Computed values

NiCl₂* → NiCl* + Cl* on Al-precovered Al/Ni-terminated NiAl(110) (12.8 Al/nm²), periodic surface cell of 0.94 square nanometres by rev-vdW-DF2 → Ni-Cl distance in the transition state (breaking bond) 2.62 Å, magnitude of the transition state's imaginary frequency (rigid slab) 82 cm-1, zero-point correction to the forward barrier -0.02 eV